diffusion Monte Carlo on cohesion (with LDA's fixed nodes) run on B6As (space group Cmcm) finished: cohesive energy E_coh from diffusion quantum Monte Carlo = 5.78 eV atom⁻¹
diffusion Monte Carlo on cohesion (with LDA's fixed nodes) run on Be13C5N2 (space group P4/mmm) finished: cohesive energy E_coh from diffusion quantum Monte Carlo = 5.04 eV atom⁻¹
diffusion Monte Carlo on cohesion (with LDA's fixed nodes) run on alpha-PbO2-type MgF2 finished: cohesive energy E_coh from diffusion quantum Monte Carlo = 5.01 eV atom⁻¹ [experimental value: MgF2 (P42/mnm): cohesive energy 352 kcal/mol]
diffusion Monte Carlo on cohesion (with LDA's fixed nodes) run on BN (space group F-43m) finished: cohesive energy E_coh from diffusion quantum Monte Carlo = 6.83 eV atom⁻¹ [experimental value: cohesive energy 309 kcal/mol (cubic, four-coordinate structure)]